With r²SCAN, we obtain for rhombohedral Sc₃Te₄ [R3m, #160] an intermediate principal plasma energy normalized to the largest of 1, a solar absorptance of a flat surface of 64 %, a localized surface plasmon resonance quality factor −ε1/ε2 at 1550 nm of 0.00, a spectral reflectance at 1550 nm of 34 % and a variation of reflectance R with polarisation at 1550 nm of 24 points.
Calculations on orthorhombic Au₇Y₃Si₄ [Immm, #71] with r²SCAN yield an intermediate principal plasma energy normalized to the largest of 0.69, a solar absorptance of a flat surface of 42 %, a luminous transmittance in daylight (10 nm film) of 20 %, a localized surface plasmon resonance quality factor −ε1/ε2 at 633 nm of 0.04, a spectral reflectance at 633 nm of 58 % and a variation of reflectance R with polarisation at 633 nm of 13 points.
Calculations on tetragonal BiZrMg [P4/nmm, #129] with r²SCAN yield an intermediate principal plasma energy normalized to the largest of 1, a solar absorptance of a flat surface of 49 %, a luminous transmittance in daylight (200 nm film) of 0.00 %, a localized surface plasmon resonance quality factor −ε1/ε2 at 555 nm of 0.00, a spectral reflectance at 555 nm of 53 % and a variation of reflectance R with polarisation at 555 nm of 11 points.
With r²SCAN, we obtain for BaIn2Al2 [I4/mmm] an intermediate principal plasma energy normalized to the largest of 1, a solar absorptance of a flat surface of 40 %, a luminous transmittance in daylight (200 nm film) of 0.00 %, a localized surface plasmon resonance quality factor −ε1/ε2 at 555 nm of 0.08, a spectral reflectance at 555 nm of 61 % and a variation of reflectance R with polarisation at 555 nm of 0 points.
With r²SCAN, we obtain for Sc3SbSe2 [P-3m1] an intermediate principal plasma energy normalized to the largest of 1, a solar absorptance of a flat surface of 53 %, a luminous transmittance in daylight (10 nm film) of 51 %, a localized surface plasmon resonance quality factor −ε1/ε2 at 633 nm of 0.00, a spectral reflectance at 633 nm of 37 % and a variation of reflectance R with polarisation at 633 nm of 4 points.
Calculations on monoclinic Co₇Fe₃ [C2/m, #12] with r2SCAN+rVV10 yield an intermediate principal plasma energy normalized to the largest of 0.97, a solar absorptance of a flat surface of 33 %, a luminous transmittance in daylight (10 nm film) of 26 %, a localized surface plasmon resonance quality factor −ε1/ε2 at 633 nm of 0.08, a spectral reflectance at 633 nm of 52 % and a variation of reflectance R with polarisation at 633 nm of 1 points.
Calculations on cubic InNiSb [F-43m, #216] with r2SCAN+rVV10 yield an intermediate principal plasma energy normalized to the largest of 1, a solar absorptance of a flat surface of 43 %, a luminous transmittance in daylight (10 nm film) of 14 %, a localized surface plasmon resonance quality factor −ε1/ε2 at 633 nm of 0.00, a spectral reflectance at 633 nm of 61 % and a variation of reflectance R with polarisation at 633 nm of 0 points.
Calculations on orthorhombic Y₄SiTe₃ [Cmmm, #65] with r²SCAN yield an intermediate principal plasma energy normalized to the largest of 0.88, a solar absorptance of a flat surface of 62 %, a luminous transmittance in daylight (10 nm film) of 48 %, a localized surface plasmon resonance quality factor −ε1/ε2 at 633 nm of 0.00, a spectral reflectance at 633 nm of 32 % and a variation of reflectance R with polarisation at 633 nm of 5 points.
Calculations on hexagonal Ti₂Ge [P-62m, #189] with r2SCAN+rVV10 yield an intermediate principal plasma energy normalized to the largest of 0.42, a solar absorptance of a flat surface of 45 %, a luminous transmittance in daylight (10 nm film) of 33 %, a localized surface plasmon resonance quality factor −ε1/ε2 at 633 nm of 0.30, a spectral reflectance at 633 nm of 57 % and a variation of reflectance R with polarisation at 633 nm of 6 points.
With r²SCAN, we obtain for SnV₂C MAX phase an intermediate principal plasma energy normalized to the largest of 1, a solar absorptance of a flat surface of 43 %, a luminous transmittance in daylight (200 nm film) of 0.00 %, a localized surface plasmon resonance quality factor −ε1/ε2 at 555 nm of 0.00, a spectral reflectance at 555 nm of 44 % and a variation of reflectance R with polarisation at 555 nm of 5 points.
With r²SCAN, we obtain for Pt2Cu3 [R-3m] an intermediate principal plasma energy normalized to the largest of 1, a solar absorptance of a flat surface of 27 %, a luminous transmittance in daylight (10 nm film) of 28 %, a localized surface plasmon resonance quality factor −ε1/ε2 at 633 nm of 0.97, a spectral reflectance at 633 nm of 73 % and a variation of reflectance R with polarisation at 633 nm of 0 points.
Calculations on Li2Sr2Mg15 [R-3m] with r²SCAN yield an intermediate principal plasma energy normalized to the largest of 0.75, a solar absorptance of a flat surface of 21 %, a luminous transmittance in daylight (200 nm film) of 0.00 %, a localized surface plasmon resonance quality factor −ε1/ε2 at 555 nm of 1.61, a spectral reflectance at 555 nm of 79 % and a variation of reflectance R with polarisation at 555 nm of 8 points.